Simulation summary

Calculations on LaPdGa intermetallic (Pnma, no. 62) with r2SCAN meta-GGA yield a number of electrons in occupied 5d states per La atom of 2.1, a centroid of the occupied La 5d PDOS (EF = 0) of -2.51 eV, a number of electrons in occupied 4f states per La atom of 0.2, a centroid of the occupied La 4f PDOS (EF = 0) of -1.94 eV, a number of electrons in occupied 4d states per Pd atom of 9.2 and a centroid of the occupied Pd 4d PDOS (EF = 0) of -3.54 eV.

With r2SCAN meta-GGA, we obtain for MgHfAu₂ intermetallic (Fm-3m, no. 225) a number of electrons in occupied 5d states per Hf atom of 3.4, a centroid of the occupied Hf 5d PDOS (EF = 0) of -2.77 eV, a number of electrons in occupied 5d states per Au atom of 9.6 and a centroid of the occupied Au 5d PDOS (EF = 0) of -5.32 eV.

With r²SCAN+U, we obtain for the silver copper manganese oxide AgCu₃Mn₄O₁₂ (Im-3, no. 204) a number of electrons in occupied 4d states per Ag atom of 9.7, a centroid of the occupied Ag 4d PDOS (EF = 0) of -1.78 eV, a number of electrons in occupied 3d states per Cu atom of 9.2, a centroid of the occupied Cu 3d PDOS (EF = 0) of -3.39 eV, a number of electrons in occupied 3d states per Mn atom of 4.8 and a centroid of the occupied Mn 3d PDOS (EF = 0) of -4.48 eV.

With r2SCAN meta-GGA, we obtain for Fe₂Rh₃ intermetallic (C2/m, no. 12) a number of electrons in occupied 3d states per Fe atom of 6.5, a centroid of the occupied Fe 3d PDOS (EF = 0) of -3.38 eV, a number of electrons in occupied 4d states per Rh atom of 8.3 and a centroid of the occupied Rh 4d PDOS (EF = 0) of -2.87 eV.

Calculations on kalsilite (KAlSiO₄) (P6₃, no. 173) with r2SCAN meta-GGA yield a number of electrons in occupied 2p states per O atom of 5.2 and an occupied O 2p band center relative to the valence band maximum of -2.36 eV.

Calculations on ZrNiPtZn intermetallic (F-43m, no. 216) with r2SCAN meta-GGA yield a number of electrons in occupied 3d states per Zn atom of 10 and a centroid of the occupied Zn 3d PDOS (EF = 0) of -7.30 eV.

With r²SCAN+rVV10, we obtain for C10H8BrN3O2 (P-1) a number of electrons in occupied 2p states per C atom of 2.8, an occupied C 2p band center relative to the valence band maximum of -4.75 eV, a number of electrons in occupied 1s states per H atom of 0.7, an occupied H 1s band center relative to the valence band maximum of -5.40 eV, a number of electrons in occupied 2p states per O atom of 4.4 and an occupied O 2p band center relative to the valence band maximum of -3.32 eV.

Calculations on ZrPdGa₂ intermetallic (Pnma, no. 62) with r2SCAN meta-GGA yield a number of electrons in occupied 4d states per Zr atom of 3.0, a centroid of the occupied Zr 4d PDOS (EF = 0) of -2.45 eV, a number of electrons in occupied 4d states per Pd atom of 9.2, a centroid of the occupied Pd 4d PDOS (EF = 0) of -3.90 eV, a number of electrons in occupied 4s states per Ga atom of 1.0 and a centroid of the occupied Ga 4s PDOS (EF = 0) of -7.30 eV.

Calculations on Ba3Pd4Ge4 (Immm) with r2SCAN meta-GGA yield a number of electrons in occupied 4p states per Ge atom of 3.2 and a centroid of the occupied Ge 4p PDOS (EF = 0) of -2.53 eV.

Calculations on Rb₂Mg(TeO₃)₂ (R-3m, no. 166) with r2SCAN meta-GGA yield a number of electrons in occupied 4p states per Rb atom of 6.0, an occupied Rb 4p band center relative to the valence band maximum of -9.20 eV, a number of electrons in occupied 5s states per Te atom of 1.2, an occupied Te 5s band center relative to the valence band maximum of -7.59 eV, a number of electrons in occupied 5p states per Te atom of 2.0 and an occupied Te 5p band center relative to the valence band maximum of -3.64 eV.

With r²SCAN+U, we obtain for CaNi(SO₄)₂ (C2/m, no. 12) a number of electrons in occupied 3d states per Ni atom of 8.2, an occupied Ni 3d band center relative to the valence band maximum of -2.37 eV, a number of electrons in occupied 3p states per S atom of 1.2, an occupied S 3p band center relative to the valence band maximum of -6.41 eV, a number of electrons in occupied 2p states per O atom of 5.0 and an occupied O 2p band center relative to the valence band maximum of -3.19 eV.

With r2SCAN meta-GGA, we obtain for BaAuZn intermetallic (C2/m, no. 12) a number of electrons in occupied 5p states per Ba atom of 6.0, a centroid of the occupied Ba 5p PDOS (EF = 0) of -14.08 eV, a number of electrons in occupied 5d states per Au atom of 9.8, a centroid of the occupied Au 5d PDOS (EF = 0) of -4.72 eV, a number of electrons in occupied 3d states per Zn atom of 10 and a centroid of the occupied Zn 3d PDOS (EF = 0) of -7.44 eV.

Calculations on the strontium lanthanum rhodium arsenide SrLaRh₅As₂ (P4/mmm, no. 123) with r2SCAN meta-GGA yield a number of electrons in occupied 5d states per La atom of 2.3, a centroid of the occupied La 5d PDOS (EF = 0) of -2.42 eV, a number of electrons in occupied 4f states per La atom of 0.3, a centroid of the occupied La 4f PDOS (EF = 0) of -1.74 eV, a number of electrons in occupied 4d states per Rh atom of 8.4 and a centroid of the occupied Rh 4d PDOS (EF = 0) of -2.19 eV.

With r2SCAN meta-GGA, we obtain for ZrNiIrSn (F-43m) a number of electrons in occupied 4d states per Zr atom of 3.1, a centroid of the occupied Zr 4d PDOS (EF = 0) of -3.24 eV, a number of electrons in occupied 3d states per Ni atom of 9.0, a centroid of the occupied Ni 3d PDOS (EF = 0) of -1.76 eV, a number of electrons in occupied 5d states per Ir atom of 8.1 and a centroid of the occupied Ir 5d PDOS (EF = 0) of -3.26 eV.

Calculations on Sm3Ti3O8Se2 (P21/m) with r²SCAN+U yield a number of electrons in occupied 4p states per Se atom of 4.7 and an occupied Se 4p band center relative to the valence band maximum of -2.09 eV.

With r2SCAN meta-GGA, we obtain for the silver palladium selenide AgPdSe₂ (R3m, no. 160) a number of electrons in occupied 4d states per Ag atom of 9.8, a centroid of the occupied Ag 4d PDOS (EF = 0) of -4.25 eV, a number of electrons in occupied 4d states per Pd atom of 8.9, a centroid of the occupied Pd 4d PDOS (EF = 0) of -3.63 eV, a number of electrons in occupied 4p states per Se atom of 4.5 and a centroid of the occupied Se 4p PDOS (EF = 0) of -3.71 eV.